DFT results

Formula; Symmetry; System; Method; Remark; Result
Al5Ag; P-3m1, No. 164; -; PET-OMAD-S (machine-learned potential); -; "isotropic shear modulus μ (Hill approximation) 36.51 GPa; aggregate Young's modulus Y (VRH) 96.04 GPa; elastic constant C11 132.7 GPa; elastic constant C12 60.33 GPa; elastic constant C13 63.77 GPa; elastic constant C33 138.8 GPa"
ZrSnS2Se2; Pmn21; sheet, 3 layers; rVV10; doubtful; E_vac − E_VBM 6.3 eV
PdZrMoSe6; Cm; neutral B interstitial, 27-atom cell; optB88-vdW; -; density of states N(E) averaged over approximately E_F ± 0.4 eV 0.316 states/eV per atom
HgCdTe2; P3m1, No. 156; indium at the cadmium position (site 3 of 3), 1/9 substitution; optB88-vdW; doubtful: it includes the strain energy of another functional's geometry; energy of substitution 0.5 eV
Nb2TaGe6; C222, No. 21; -; MACE-MPA-0 (machine-learned potential); -; "isotropic shear modulus μ (Hill approximation) 113.0 GPa; aggregate Young's modulus Y (VRH) 281.1 GPa; ν (Hill average) 0.244; longitudinal wave velocity of the polycrystalline aggregate 6.054 km s⁻¹; speed of sound (shear waves, polycrystal) 3.524 km s⁻¹; Debye temperature Θ_D from the average sound velocity 459.3 K"
H2MnOCl2; Pnma, No. 62; (100) facet, 4.4 Å thin film; DFT-HSE06; -; "film thickness (nucleus to nucleus) 5.305 Å; shortest interatomic distance 0.958 Å"
BaSi4O9; P-6c2, No. 188; antimony at the silicon position (6-fold site), 1/8 substitution; LAK; doubtful: it includes the strain energy of another functional's geometry; energy of substitution 5.3 eV
Nb3TaO8; Immm, No. 71; -; MACE-MPA-0 (machine-learned potential); -; bulk modulus B_0 236 GPa
Hg4BeSe5; I-4, No. 82; -; DFT-PBEsol; -; ΔH_f -0.3 eV atom⁻¹
Ti5RhPd4; P4/mmm; -; DFT-PBEsol; without LO-TO splitting; maximum zone-center phonon frequency (no LO-TO splitting) 275 cm⁻¹
Fe2SrO6; P-31m, No. 162; -; DFT-r2SCAN; not the ground state; bulk modulus B_0 115 GPa
SnTi3; Pm-3m, No. 221; platinum at the tin position, 25% Pt-doped; DFT-HSE06; -; density of states N(E) averaged over approximately E_F ± 0.4 eV 0.907 states/eV per atom
FeMnYGe2; I-4m2, No. 119; (100) facet, 5.8 Å thin film; DFT-r2SCAN; -; "average distance from each atom to its closest neighbor 2.530 Å; film thickness (nucleus to nucleus) 4.138 Å; shortest interatomic distance 2.354 Å"
ZrHf3Se6Te2; P2/m, No. 10; neutral selenium self-interstitial, supercell of 24 atoms; r2SCAN+D3(BJ); -; density of states N(E) averaged over approximately E_F ± 0.4 eV 0.087 states/eV per atom
NbMoSn2S8; Pmm2; neutral Mo-on-Sn antisite (site 1 of 2), 24-atom cell; MS0; -; density of states N(E) averaged over approximately E_F ± 0.4 eV 0.416 states/eV per atom
TlFrCl3; Fm-3m, No. 225; tin at the thallium position (site 1 of 2), 1/8 substitution; optB88-vdW; doubtful: it includes the strain energy of another functional's geometry; energy of substitution -1.1 eV